Computed values

1. (100)-oriented orthorhombic Hf0.5Zr0.5O2 on amorphous SiO2, Zr atom (bonded to 6 O at 2.05 to 2.26 Å and 1 Si at 2.83 Å; 4.0 Å from the defect's centre; 1.4 Å into the orthorhombic Hf0.5Zr0.5O2 from the interface) at an O vacancy with added H (charge -1; 0.3 Å into the amorphous SiO2 from the interface) in a stack: HSE06 hybrid DFT (remark: one small model of the interface; the alloy is an ordered stand-in; atoms move off their sites) IAO-derived net atomic charge q(Zr) in the ground state 1.52 e